Computed values

We ran r2SCAN+rVV10 on (2,4-dimethylpentadienyl)(ethylcyclopentadienyl)ruthenium adsorbed on a full inhibitor layer of butylphosphonic acid (bound by BuPO3H2 + OH* → PC4H10O3* + H2O; 3.4 per nm²), less one molecule per cell, on amorphous SiO2 with 4.1 OH per nm² (1.45 nm² cell) (remark: not checked against measurements; one patch of a glass that a learned potential made; the slab has a lower form) and found that its molecular adsorption energy (negative if bound) is -0.91 eV. When pentakis(dimethylamido)tantalum adsorbed on a full inhibitor layer of acetylacetone (enol) (bound by Hacac → C5H7O2* + ½ H2; 2.5 per nm²), less one molecule per cell, on bare Ru(0001) (1.57 nm² cell) is calculated with optB88-vdW//r2SCAN+rVV10 (remark: not checked against measurements), the molecular adsorption energy (negative if bound) is -1.27 eV. When bis(tert-butylimido)bis(dimethylamido)molybdenum adsorbed on a full inhibitor layer of acetylacetone (enol) (bound by Hacac + OH* → C5H7O2* + H2O; 3.6 per nm²), less one molecule per cell, on amorphous Al2O3 with 7.2 OH per nm² (1.11 nm² cell) is calculated with ωB97M-V//r2SCAN+rVV10 (remark: not checked against measurements; crowded by its periodic images; one patch of a glass that a learned potential made; the slab has a lower form), the molecular adsorption energy (negative if bound) is -1.25 eV. When HfCl4 adsorbed on a full inhibitor layer of (dimethylamino)trimethylsilane (bound by SiMe3(NMe2) → SiC5H14N* + ½ H2; 2.0 per nm²), less one molecule per cell, on bare W(110) (1.48 nm² cell) is calculated with optB88-vdW//r2SCAN+rVV10 (remark: not checked against measurements), the molecular adsorption energy (negative if bound) is -3.37 eV.